Calculated properties

1. amorphous InGaZnO4 with a low mass density of 5.53 g cm⁻³, Zn atom (bonded to 4 O; to 5 O without the defect; 3.45 Å from the defect) at interstitial H (charge -1; as H on metal; nearest metals Zn at 1.7 Å, Zn at 1.7 Å, Ga at 3.3 Å, Zn at 3.5 Å and In at 3.7 Å): r2SCAN (remark: not checked against measurements; a learned potential made the glass; usually not the lowest form at this charge; without the cell's charged background, about 0.2 eV higher per unit of positive charge; with the core hole its sign may differ) initial-state Zn 1s core-level shift (CLS) from the mean Zn binding energy in the defect-free film 0.03 eV, initial-state Zn 1s core-level binding energy shift relative to the same atom in the defect-free structure 0.03 eV